Simulation summary

Yttrium impurity atoms dissolved in Ni3Si in Pm-3m, #221 (rich limits set by the pure elements or spontaneous vacancies, ignoring other compounds) was studied in RPBE on r²SCAN geometries (remark: the same calculation in r2SCAN missed its lab check), where its Q (V_Ni mechanism, equilibrium, Ni-rich, from the most stable site) equals 3.73 eV and its equilibrium activation energy Q for diffusion via Ni vacancies in the Si-rich limit, measured from its lowest-energy site equals 1.37 eV.
Within optB86b-vdW on r²SCAN geometries, dissolved Mn in Ni2Si in Pnma (rich limits set by the pure elements or spontaneous vacancies, ignoring other compounds) (remark: the same calculation in r2SCAN missed its lab check) is found to have a Q (V_Ni mechanism, equilibrium, Ni-rich, from the most stable site) of 3.23 eV and an equilibrium activation energy Q for diffusion via Ni vacancies in the Si-rich limit, measured from its lowest-energy site of 1.57 eV.
Dissolved Ca in Ni2Al3 in P-3m1 (rich limits set by the pure elements or spontaneous vacancies, ignoring other compounds) was studied in DFT (r2SCAN) (remark: this method missed its lab check; this route is in doubt), where its Q (V_Ni mechanism, equilibrium, Ni-rich, from the most stable site) equals 6.22 eV, its equilibrium activation energy Q for diffusion via Al vacancies in the Ni-rich limit, measured from its lowest-energy site equals 2.72 eV, its equilibrium activation energy Q for diffusion via Ni vacancies in the Al-rich limit, measured from its lowest-energy site equals 1.96 eV and its Q (V_Al mechanism, equilibrium, Al-rich, from the most stable site) equals 3.79 eV.
Lanthanum impurity atoms dissolved in NiAl in Pm-3m, #221 (rich limits set by the pure elements or spontaneous vacancies, ignoring other compounds) was studied in DFT (r2SCAN) (remark: this method missed its lab check; may not be converged with the cell's size; this route is in doubt), where its Q (V_Ni mechanism, equilibrium, Ni-rich, from the most stable site) equals 5.89 eV and its equilibrium activation energy Q for diffusion via Ni vacancies in the Al-rich limit, measured from its lowest-energy site equals 2.72 eV.
Within DFT (r2SCAN), titanium impurity atoms dissolved in NiSi2 in Fm-3m, #225 (rich limits set by the pure elements or spontaneous vacancies, ignoring other compounds) (remark: this method missed its lab check; this route is in doubt) is found to have a Q (V_Ni mechanism, equilibrium, Ni-rich, from the most stable site) of 5.54 eV and an equilibrium activation energy Q for diffusion via Ni vacancies in the Si-rich limit, measured from its lowest-energy site of 4.69 eV.